Calculated properties

monoclinic zinc azide (Zn(N₃)₂) (P2₁/c, No. 14), Li substitutional on Zn (Li_{Zn}) / the study of a defect (r²SCAN+rVV10, against HSE06's band edges) / E_form (mid-gap Fermi level, growth conditions favoring the defect) -1.40 eV